Simulation summary

* Hg2 Se1 Te1 [P-4m2, #115]: rSCAN calculated electronic band gap 0.00 eV
* In4 S5 Se1 [C2, #5]: PBE bulk modulus 64 GPa
* Br1 Cl1 Cs2 [R-3m, #166], (10-10) face, film thickness 4.4 Å: PBE electron affinity 1.82 eV
* Al1 I1 Mg2 N2 [I-4m2, #119], Mg_Al^{0} defect, 30-site supercell, all Δμ = 0 relative to the elemental phases: PET-OMat-S (machine-learned potential) formation enthalpy 0.34 eV
* LiC6 [P6/mmm], B substituting for C, 5.56% B: PBEsol density of states N(E) averaged over approximately E_F ± 0.4 eV 0.148 states/eV per atom
* TiTaSi4 [Amm2]: PBE density of states N(E) averaged over approximately E_F ± 0.2 eV 0.453 states/eV per atom
* Mg-Sc-Cd-Al compound MgSc4CdAl2 [R-3m, #166], Sc_Al^{0} defect, calculated in a cell of 32 atoms: PBE density of states N(E) averaged over approximately E_F ± 0.4 eV 0.886 states/eV per atom
* HgCdSTe [P3m1]: r²SCAN calculated electronic band gap 0.00 eV